With r2SCAN meta-GGA, we obtain for Sb impurity at the Σ9 (114)[1-10] symmetric tilt grain boundary in body-centered cubic Mo (0.84 nm² per solute atom) (remark: this method missed its lab check) a segregation energy from a substitutional site in bulk Mo (negative if bound) (most stable site) of -1.09 eV.